Crystal	Symmetry	Case	Functional	Remark	Hole mass (harmonic mean over directions) [m_e]
Sn4SSe2Te	Pm	-	LAK	-	0.281
Ba3HfZr2O9 (barium hafnium zirconium oxide)	Cmmm	ε_biax = -1.5% in the (001) plane	DFT (PBEsol)	doubtful	1.152
TlSbO2	P4mm	-	PBEsol+D3(BJ)	-	0.706
cubic perovskite YAlO3	-	-	RPBE	-	0.762
In3ScO6 (indium scandium oxide)	R3	-	DFT (PBE)	doubtful	2.027
ordered Sc0.4In0.2Ga0.4N	Immm	-	r2SCAN meta-GGA	doubtful	0.483
rock-salt MgS	Fm-3m	-	AM05	-	0.485
PbCdS2 (lead cadmium sulfide)	P3m1	under 2 GPa	GLLB-SC	doubtful	0.723